DFT results

With HSE06, we obtain for osmium replacing aluminum in α-Al2O3 (charge -2, spin 1/2, about C1 symmetry, nucleus: O with 4 Al at 1.84 to 2.01 Å, 3.2 Å from the atom with the most spin) (remark: this charge is never the stable one) a PAW-sphere p spin population of the atom of 0.002 electrons.

Calculations on rhodium replacing titanium in rutile TiO2 (charge +2, spin 3/2, about C2 symmetry, nucleus: O with 1 Rh at 1.95 Å and 2 Ti at 1.96 to 1.99 Å, 1.95 Å from the atom with the most spin, mean of 2 alike) with HSE06 (remark: the ground state is unsure) yield a PAW-sphere p spin population of the atom of 0.085 electrons.

With HSE06, we obtain for copper replacing hafnium in hafnon (HfSiO4) (charge -2, spin 1/2, about C2v symmetry, nucleus: O with 1 Si at 1.62 Å, 1 Cu at 2.06 Å and 1 Hf at 2.19 Å, 2.06 Å from the atom with the most spin, mean of 2 alike) a PAW-sphere p spin population of the atom of 0.030 electrons.

Calculations on Os on Zr's site in monoclinic ZrO2 [P21/c] (charge 0, spin 1, about C1 symmetry, nucleus: O with 1 Os at 2.05 Å and 3 Zr at 2.18 to 2.33 Å, 2.05 Å from the atom with the most spin) with HSE06 yield a PAW-sphere p spin population of the atom of 0.047 electrons.

Calculations on nickel replacing titanium in tetragonal SrTiO3 [I4/mcm, #140] (charge -1, spin 1/2, about C1 symmetry, nucleus: O with 1 Ni at 1.92 Å, 1 Ti at 1.92 Å and 4 Sr at 2.66 to 2.79 Å, 1.92 Å from the atom with the most spin) with HSE06 (remark: some of the distortion may be the host's own) yield a PAW-sphere p spin population of the atom of -0.019 electrons.

Calculations on Zn on In's site next to interstitial F in bixbyite In2O3 [Ia-3] (charge -1, spin 1/2, on the In site with 6 O at a mean 2.18 Å, about C1 symmetry, nucleus: O with 1 Zn at 2.01 Å and 2 In at 2.20 to 2.27 Å, with the most spin) with HSE06 yield a PAW-sphere p spin population of the atom of 0.708 electrons.

With HSE06, we obtain for cobalt replacing silicon in sinoite (Si2N2O) (charge -1, spin 2, about C1 symmetry, nucleus: N with 2 Si at 1.68 Å and 1 Co at 1.88 Å, 1.88 Å from the atom with the most spin, mean of 2 alike) a PAW-sphere p spin population of the atom of 0.114 electrons.

Calculations on a lithium–zinc defect pair (Li_{Al}–Zn_{Al}) in AlN (charge 0, spin 3/2, about Cs symmetry, nucleus: N with 3 Al at 1.89 to 1.92 Å and 1 Li at 2.13 Å, with the most spin, mean of 2 alike) with HSE06 yield a PAW-sphere p spin population of the atom of 0.489 electrons.

Calculations on a lanthanum–nitrogen defect pair (La_{Hf}–N_{O}) in monoclinic HfO2 (charge -1, spin 1/2, on the O site with 4 Hf at a mean 2.20 Å, about C1 symmetry, nucleus: O with 2 Hf at 1.97 to 2.05 Å and 1 La at 2.23 Å, 4.45 Å from the atom with the most spin) with HSE06 (remark: this charge is never the stable one) yield a PAW-sphere p spin population of the atom of 0.014 electrons.

With HSE06, we obtain for Ag on Ge's site in rutile GeO2 [P42/mnm] (charge -1, spin 1, about D2h symmetry, nucleus: O with 2 Ge at 1.82 to 1.84 Å and 1 Ag at 2.06 Å, 2.06 Å from the atom with the most spin, mean of 4 alike) a PAW-sphere p spin population of the atom of 0.148 electrons.

With HSE06, we obtain for a fluorine–fluorine defect pair (F_{O}–F_{O}) in cubic Y2O3 (charge +1, spin 1/2, about C1 symmetry, nucleus: O with 4 Y at 2.19 to 2.33 Å, 2.19 Å from the atom with the most spin) (remark: this charge is never the stable one) a PAW-sphere p spin population of the atom of 0.008 electrons.

Calculations on a germanium–fluorine defect pair (Ge_{Ga}–F_{i}) in GaN (charge +1, spin 1/2, about C1 symmetry, nucleus: N with 3 Ga at 1.89 to 1.95 Å and 1 F at 2.15 Å, with the most spin) with HSE06 (remark: this charge is never the stable one) yield a PAW-sphere p spin population of the atom of 0.542 electrons.

Calculations on zinc replacing lanthanum in A-La2O3 (charge -2, spin 1/2, about Cs symmetry, nucleus: O with 4 La at 2.35 to 2.41 Å, 3.75 Å from the atom with the most spin) with HSE06 (remark: this charge is never the stable one) yield a PAW-sphere p spin population of the atom of 0.016 electrons.

With HSE06, we obtain for Al on Hf's site next to C on O's site in HfZrO4 [Pc] (polar orthorhombic phase, Hf and Zr in alternate (001) planes, charge 0, spin 1/2, on the O site with 2 Hf and 1 Zr at a mean 2.11 Å, about C1 symmetry, nucleus: O with 2 Zr at 2.03 to 2.15 Å and 1 Hf at 2.07 Å, 2.74 Å from the atom with the most spin) a PAW-sphere p spin population of the atom of 0.021 electrons.

Calculations on a magnesium–magnesium defect pair (Mg_{Ga}–Mg_{Ga}) in monoclinic Ga2O3 (charge +1, spin 3/2, on the Ga site with 6 O at a mean 2.00 Å and the Ga site with 6 O at a mean 2.00 Å, about C1 symmetry, nucleus: O with 3 Ga at 1.89 to 2.01 Å, 4.05 Å from the atom with the most spin) with HSE06 yield a PAW-sphere p spin population of the atom of 0.259 electrons.